First-principles data

- WS₂, two-dimensional (2D) nanosheet, +3.2% in-plane uniaxial strain perpendicular to the shortest lattice vector, other dimensions fixed: PBEsol ionization potential 5.7 eV
- GeBi₂Te₄, two-dimensional (2D) nanosheet, isotropic in-plane strain of +1%: PBE (remark: doubtful) ionization potential 4.7 eV
- ZrPtS₂Se₂, two-dimensional (2D) nanosheet, isotropic in-plane strain of +0.75%: HSE06@PBE (remark: doubtful) ionization potential 5.9 eV
- WMoS4, sheet, +1% uniaxial strain along a shortest lattice vector: HSE06@PBE ionization potential 6.0 eV
- PbO, two-dimensional (2D) nanosheet: PBEsol ionization potential 4.7 eV
- TiSSe, sheet, on the lattice of SnSSe: MS2 (remark: doubtful) ionization potential 6.2 eV
- PbFI, two-dimensional (2D) nanosheet, isotropic in-plane strain of -0.75%: HSE06 ionization potential 7.2 eV
- PtPdSe₂S₂, two-dimensional (2D) nanosheet, +1.5% uniaxial strain along the shortest lattice vector: PBEsol+SOC (remark: doubtful) ionization potential 5.7 eV
- Sn₄S₃Se, two-dimensional (2D) nanosheet: rev-vdW-DF2 ionization potential 4.5 eV
- InTe, two-dimensional (2D) nanosheet: LDA ionization potential 5.7 eV
- HfS₂, two-dimensional (2D) nanosheet: HSE06 ionization potential 7.0 eV
- CdI₂, two-dimensional (2D) nanosheet: HSE06 ionization potential 7.1 eV